r2SCAN+rVV10 run on a-SiO2 slab with 4.1 surface OH per nm², reaction C3H9OSi* + H* → C3H10OSi at a full inhibitor layer of (diethylamino)trimethylsilane (bound by SiMe3(NEt2) + H* → SiC3H9* + C4H11N; 2.8 per nm²), 1.45 nm² supercell (remark: one patch of a glass that a learned potential made; the slab has a lower form) finished: r(O–Si) for the bond formed, product structure = 1.64 Å
r2SCAN+rVV10 run on amorphous Si3N4 surface with 4.3 NH2 nm⁻² and 4.3 NH nm⁻², reaction C6H5S* + H2O → PhSH + OH* at a full inhibitor layer of benzenethiol (bound by PhSH + NH2* → C6H5S* + NH3; 3.4 per nm²), 1.16 nm² supercell (remark: its edge-sharing tetrahedra may be unusually reactive; one patch of a glass that a learned potential made; the slab has a lower form) finished: r(O–Si) for the bond formed, product structure = 1.65 Å